MgLi2SiTe4 in I-42m by r2SCAN+rVV10 -> cell volume per atom 30 Å3/atom